Simulation summary

Calculations on TaTiO4 (P2/c) with r2SCAN+SOC yield an electronic DOS in a window of about ±0.4 eV centered on the Fermi energy of 0.285 states/eV per atom, a largest local magnetic moment (spin contribution) of 0.812 μB and a maximum absolute site-resolved orbital moment m_orb of 0.018 μB.
With HSE06, we obtain for V3Ti (Fm-3m) an electronic DOS in a window of about ±0.4 eV centered on the Fermi energy of 1.310 states/eV per atom.
Calculations on ZrMn6AlSn5 (P-6m2) with PBEsol yield an electronic DOS in a window of about ±0.4 eV centered on the Fermi energy of 0.623 states/eV per atom, an electron spin polarization in an energy window around EF of 7.98 % and a largest local magnetic moment (spin contribution) of 2.204 μB.
With PBEsol, we obtain for Cu2Pt3 (C2/m) an electronic DOS in a window of about ±0.4 eV centered on the Fermi energy of 0.799 states/eV per atom.
Calculations on substitutional In on the Al site (next to 4 N) in Al5N4As (Cm) (1 in 15) with r2SCAN+SOC yield an electronic DOS in a window of about ±0.4 eV centered on the Fermi energy of 0.089 states/eV per atom.
With optB88-vdW, we obtain for Ca3Zn (Cmcm) an electronic DOS in a window of about ±0.4 eV centered on the Fermi energy of 1.112 states/eV per atom.
With rev-vdW-DF2, we obtain for substitutional Br on the P site (next to 3 Hf and 3 Zr) in Zr3HfSb2P2 (P3m1) (1 in 8) an electronic DOS in a window of about ±0.4 eV centered on the Fermi energy of 0.305 states/eV per atom.
Calculations on substitutional Hf on the Ti site (site 1 of 2) in Ag3Ti4 (I4/mmm) (1 in 20) with r2SCAN+SOC yield an electronic DOS in a window of about ±0.4 eV centered on the Fermi energy of 0.596 states/eV per atom.
With PBEsol, we obtain for a neutral Ca interstitial in Ca2Ag (Pnma) (24-atom cell) an electronic DOS in a window of about ±0.4 eV centered on the Fermi energy of 0.837 states/eV per atom.
With HSE03, we obtain for Bi5Se8 (F-43m) (remark: doubtful: the average over energy may be far from the value at the Fermi level itself, and can even change the other way) an electronic DOS in a window of about ±0.4 eV centered on the Fermi energy of 0.251 states/eV per atom.
Calculations on a neutral Pt monovacancy in AlPtSr2 (R3m) (28-atom cell) with HSE06 yield an electronic DOS in a window of about ±0.4 eV centered on the Fermi energy of 0.687 states/eV per atom.
With PBEsol, we obtain for a neutral Rh monovacancy (site 3 of 3) in SnRh5 (Cmmm) (36-atom cell) an electronic DOS in a window of about ±0.4 eV centered on the Fermi energy of 1.199 states/eV per atom.